r2SCAN+rVV10 on r2SCAN geometries gives decohesion at a (111) layer of copper atoms substituting for iridium in Ir (space group Fm-3m) (copper sheet concentration 3.91/nm², equivalent to 1 in every 4 primitive planar cells, neutral supercell, split at an interlayer distance of 2.22 Å) (remark: not checked against measurements) a change in rigid work of separation per Cu atom relative to the pure crystal of -0.22 eV, a maximum traction under rigid separation (estimated at the r2SCAN peak-traction opening) of 42.5 GPa and an estimated change in peak cohesive stress (σ_max − σ_max,pure)/σ_max,pure at the r2SCAN peak-traction opening of -5.7 %. RPBE predicts that diffusion of the pair of substitutional Sn and a vacancy on Si sites in bulk C11b WSi2 (remark: not checked against measurements) has a migration energy (Em) of 0.87 eV.